DFT results

| Compound | Symmetry | Functional | Result |
|---|---|---|---|
| AlCu2F6 | #58 | r2SCAN | DOS effective mass m_d* of the conduction band 24 m0; conduction band effective density of states N_c at 300 K 3e+21 per cm³; gap to the next-higher conduction band in the same spin channel 0.00 eV; E_CBM(opposite spin) − E_CBM 2.07 eV; m_h* 29 m0; hole DOS mass m_dh 19 m0 |
| IrYH6 | #166 | r2SCAN | DOS effective mass m_d* of the conduction band 3.5 m0; conduction band effective density of states N_c at 300 K 1.7e+20 per cm³; energy of the next conduction band above the lowest one 1.14 eV; m_h* 0.37 m0; hole DOS mass m_dh 0.71 m0; hole effective density of states (Nv) at 300 K 1.5e+19 per cm³ |
| C2H8Br3CuNO | #2 | r²SCAN+rVV10 | DOS effective mass m_d* of the conduction band 13 m0; conduction band effective density of states N_c at 300 K 1.2e+21 per cm³; gap to the next-higher conduction band in the same spin channel 0.02 eV; m_h* 20 m0; hole DOS mass m_dh 12 m0; hole effective density of states (Nv) at 300 K 1.1e+21 per cm³ |
| C32H26N2O2S4 | P-1 | r²SCAN+rVV10 | DOS effective mass m_d* of the conduction band 5.4 m0; conduction band effective density of states N_c at 300 K 3.2e+20 per cm³; energy of the next conduction band above the lowest one 0.82 eV; m_h* 6.1 m0; hole DOS mass m_dh 5.0 m0; hole effective density of states (Nv) at 300 K 2.8e+20 per cm³ |
| Na3VS3O12 | #2 | r²SCAN+U | DOS effective mass m_d* of the conduction band 14 m0; conduction band effective density of states N_c at 300 K 1.4e+21 per cm³; gap to the next-higher conduction band in the same spin channel 0.41 eV; E_CBM(opposite spin) − E_CBM 1.26 eV; m_h* 14 m0; hole DOS mass m_dh 9.2 m0 |
| VNaCs2O4 | #11 | r2SCAN | DOS effective mass m_d* of the conduction band 4.9 m0; conduction band effective density of states N_c at 300 K 2.7e+20 per cm³; energy of the next conduction band above the lowest one 0.00 eV; m_h* 8.2 m0; hole DOS mass m_dh 14 m0; hole effective density of states (Nv) at 300 K 1.3e+21 per cm³ |
| AcGaNpO6 | P312 | r2SCAN | DOS effective mass m_d* of the conduction band 9.8 m0; conduction band effective density of states N_c at 300 K 7.7e+20 per cm³; gap to the next-higher conduction band in the same spin channel 0.07 eV; E_CBM(opposite spin) − E_CBM 0.16 eV; m_h* 44 m0; hole DOS mass m_dh 21 m0 |
| pyrochlore V2Er2O7 | - | r²SCAN+U | DOS effective mass m_d* of the conduction band 0.57 m0; conduction band effective density of states N_c at 300 K 1.1e+19 per cm³; gap to the next-higher conduction band in the same spin channel 0.00 eV; E_CBM(opposite spin) − E_CBM 1.00 eV; m_h* 7.2 m0; hole DOS mass m_dh 16 m0 |
| TlK2As | #11 | r²SCAN+rVV10 | DOS effective mass m_d* of the conduction band 0.61 m0; conduction band effective density of states N_c at 300 K 1.2e+19 per cm³; energy of the next conduction band above the lowest one 0.48 eV; m_h* 0.95 m0; hole DOS mass m_dh 3.3 m0; hole effective density of states (Nv) at 300 K 1.5e+20 per cm³ |
| Ga2AgNaS4 | #82 | r2SCAN | DOS effective mass m_d* of the conduction band 0.23 m0; conduction band effective density of states N_c at 300 K 2.8e+18 per cm³; energy of the next conduction band above the lowest one 1.25 eV; m_h* 2.7 m0; hole DOS mass m_dh 8.9 m0; hole effective density of states (Nv) at 300 K 6.6e+20 per cm³ |
| MoY2O5 | #62 | r²SCAN+U | DOS effective mass m_d* of the conduction band 2.0 m0; conduction band effective density of states N_c at 300 K 7.1e+19 per cm³; gap to the next-higher conduction band in the same spin channel 0.00 eV; E_CBM(opposite spin) − E_CBM 0.14 eV; m_h* 3.4 m0; hole DOS mass m_dh 3.1 m0 |
| TcLi2F6 | #162 | r2SCAN | DOS effective mass m_d* of the conduction band 38 m0; conduction band effective density of states N_c at 300 K 5.9e+21 per cm³; gap to the next-higher conduction band in the same spin channel 0.00 eV; hole DOS mass m_dh 28 m0; hole effective density of states (Nv) at 300 K 3.8e+21 per cm³; splitting between the top valence band and the next same-spin band 0.00 eV |